| compound | space group | case | observed | functional | calculated band gap [eV] |
|---|---|---|---|---|---|
| rhombohedral Sc$_{2}$Zn$_{2}$MgO$_{6}$ | R3m | lattice fixed to that of MgZn$_{2}$In$_{2}$O$_{6}$ | - | HISS | 4.88 |
| TiRhGe | P-62m | - | - | HSE12+SOC | 0.00 |
| rhombohedral Al$_{3}$In$_{4}$PAs$_{6}$ | R3m | - | - | HSE06 | 1.19 |
| trigonal GaB$_{2}$NAs$_{2}$ | P3m1 | at a pressure of 3 GPa | - | r2SCAN | 0.32 |
| Ge2N2O | Imm2 | +0.8% biaxial strain in the (001) plane | - | HSE06 | 4.13 |
| rhombohedral BaSrNBr | R$\bar{3}$m | - | - | LDA | 1.44 |
| trigonal Ga$_{6}$P$_{2}$AsSb$_{3}$ | P3m1 | - | - | r²SCAN+rVV10 | 0.00 |
| tetragonal ditantalum silicide | I4/mcm | +2.4% axial strain in the [100] direction | unstrained Ta2Si (I4/mcm): band gap = 0 eV (metallic, no gap) | HISS | 0.00 |
| Sr2TeI2 | R-3m | - | - | optB88-vdW | 2.76 |
| tetragonal Al$_{2}$YLa | P4/mmm | - | - | HSE06 | 0.00 |
| trigonal yttrium sulfide | P$\bar{3}$m1 | - | Y2S3 (monoclinic, P21/m): band gap = 2.58 eV | r²SCAN+rVV10 | 2.35 |
| tetragonal Ag$_{2}$NbZr$_{3}$ | P4/mmm | lattice fixed to that of Zr$_{3}$NbPd$_{2}$ | - | LDA | 0.00 |